According to DFT (PBE), a neutral zinc vacancy in ordered Mg0.5Zn0.5Se [P3m1, #156] (pure-element reservoirs, 36-atom supercell) has a defect formation energy of 3.58 eV.
At the DFT (PBEsol) level, a neutral indium vacancy (site 2 of 4) in ordered In0.8Ga0.2As [R3m, #160] (pure-element reservoirs, 30-atom supercell) (remark: doubtful) shows a defect formation energy of 3.03 eV.
At the SevenNet-l3i5+D3(BJ) (machine-learned potential) level, a neutral As vacancy (next to 1 Al and 3 Ga) in CuPt-ordered GaAlAs2 [R3m] (28-atom cell, from the pure elements) shows a defect formation energy of 2.96 eV.
At the PET-OMAD-S (machine-learned potential) level, a neutral magnesium-on-zinc antisite (next to 1 S and 3 Se) in Mg2Zn2S3Se [P3m1, #156] (pure-element reservoirs, 32-atom supercell) shows a defect formation energy of -0.98 eV.